Computed values

r2SCAN with HSE06 band edges predicts that P on the Al site (PAl) in ordered Ga$_{0.5}$Al$_{0.5}$P (R3m, #160) has an emission linewidth at 300 K for hole capture by the +1 charge state of 0.32 eV. r2SCAN+rVV10 with HSE06 band edges predicts that Se vacancy in In2TeSe2 (I41md) has an emission linewidth at 300 K for hole capture by the -1 charge state of 0.39 eV. r2SCAN with HSE06 band edges predicts that the O self-interstitial (O$_{\mathrm{i}}$) in B$_{10}$H$_{4}$K$_{4}$O$_{19}$ (C2/c, #15) has a 300 K emission peak width (FWHM) for capture of a CBM electron by the -1 charge state of 0.91 eV. r2SCAN with HSE06 band edges predicts that a Ga-site vacancy (VGa) in ordered Sc$_{0.125}$Ga$_{0.875}$N (Cm, #8) (site 4b at 0.34 0.25 0.17) (remark: further charges may be stable) has a 300 K emission peak width (FWHM) for capture of a CBM electron by the 0 charge state of 0.40 eV. r2SCAN with HSE06 band edges predicts that the Mg self-interstitial (Mg$_{\mathrm{i}}$) in Ba$_{2}$F$_{10}$Mg$_{3}$ (C2/m, #12) (remark: further charges may be stable) has an emission linewidth at 300 K for hole capture by the +1 charge state of 0.82 eV. r2SCAN with HSE06 band edges predicts that Ge on Mg's site in Mg2GeSiN4 (Pmn21) (remark: further charges may be stable) has an emission linewidth at 300 K for hole capture by the 0 charge state of 0.63 eV. r2SCAN with HSE06 band edges predicts that V on Hf's site in BaHfN2 (P4/nmm) has an emission linewidth at 300 K for hole capture by the 0 charge state of 0.46 eV. r2SCAN with HSE06 band edges predicts that Ga on the P site (GaP) in gallium monophosphide has an emission linewidth at 300 K for hole capture by the -2 charge state of 0.26 eV. r2SCAN with HSE06 band edges predicts that Sn on Bi's site in BiB2O4F (P32) has a 300 K emission peak width (FWHM) for capture of a CBM electron by the 0 charge state of 0.79 eV. r2SCAN with HSE06 band edges predicts that the O self-interstitial (O$_{\mathrm{i}}$) in La$_{2}$O$_{6}$W (Pmn2$_{1}$, #31) (remark: further charges may be stable) has a 300 K emission peak width (FWHM) for capture of a CBM electron by the -1 charge state of 0.78 eV. r2SCAN with HSE06 band edges gives a N-site vacancy (VN) in Ca$_{3}$Ga$_{2}$N$_{4}$ (C2/c, #15) (site 8f at 0.12 0.33 0.02) (remark: further charges may be stable) an emission linewidth at 300 K for hole capture by the -1 charge state of 0.49 eV. r2SCAN with HSE06 band edges gives an Al substitutional on Hf (AlHf) in FHfKS$_{2}$ (P2$_{1}$/m, #11) (remark: further charges may be stable) a 300 K emission peak width (FWHM) for capture of a CBM electron by the 0 charge state of 0.53 eV. r2SCAN with HSE06 band edges predicts that Fe on Zn's site in Sr2ZnS3 (Pnma) has a 300 K emission peak width (FWHM) for capture of a CBM electron by the +1 charge state of 0.39 eV. r2SCAN with HSE06 band edges predicts that a substitutional Mn impurity at the Y site in YAl7N8 (#8) (remark: Its formation energy is below zero at every Fermi level, so either the crystal takes up this defect in bulk, or a competing phase that would limit it isn't listed) has an emission linewidth at 300 K for hole capture by the -1 charge state of 0.57 eV. r2SCAN with HSE06 band edges gives interstitial Zr in Zr(PO4)F (C2/c) (remark: further charges may be stable) an emission linewidth at 300 K for hole capture by the +3 charge state of 0.79 eV. r2SCAN with HSE06 band edges predicts that a Si substitutional on Ti (SiTi) in O$_{9}$P$_{2}$Ti$_{2}$ (P$\bar{1}$, #2) (site 2i at 0.14 0.38 0.31) has a 300 K emission peak width (FWHM) for capture of a CBM electron by the +1 charge state of 0.79 eV.